Simulation summary

1. calcium magnesium zinc selenide CaMgZn$_2$Se$_4$ (Pm, no. 6): DFT-HSE06 (remark: doubtful: a label or description may not fit the structure that was computed) computed band gap 2.31 eV
2. Mo4SiGe (Pmc21): MACE-MPA-0 (machine-learned potential) formation energy -0.11 eV/atom
3. vanadium tungsten tantalum carbide VWTa$_2$C$_4$ (R$\bar{3}$m, no. 166): MACE-MPA-0 (machine-learned potential) shear modulus (Hill average) 166.3 GPa, Young's modulus (Hill average) 430.3 GPa, elastic constant C11 557.5 GPa, elastic constant C12 207.5 GPa, elastic constant C13 270.2 GPa, elastic constant C33 515.7 GPa
4. spinel ZnGa$_2$O$_4$ (Fd$\bar{3}$m, no. 227), +1% biaxial strain in the (001) plane: DFT (LDA) computed band gap 2.46 eV
5. Au-Pd compound Au$_5$Pd (P4/mmm, no. 123): DFT-PBEsol bulk modulus 180 GPa
6. Y3Tl (Pm-3m), +1.5% biaxial strain in the (111) plane: DFT-HSE06 lowest optical phonon at the zone centre (negative if imaginary) 73.46 cm⁻¹
7. GeIn2Te4 (I-4): revTPSS computed smallest direct gap 1.229 eV
8. sodium bismuth tin oxide NaBiSn$_2$O$_6$ (Cmm2, no. 35): mBJ (remark: doubtful) hole mass (harmonic mean over directions) 2.181 m_e